First-principles data

HfPtS$_{4}$ in No. 10 (-3.6% equibiaxial strain in (100), other strain components zero) was studied in HSE06@PBE, where its calculated direct gap E$_{g}$,dir equals 1.634 eV. Within PET-OMat-S (machine-learned potential), Ni2ZnC in Fm-3m is found to have an average volume per atom of 10 Å³ per atom.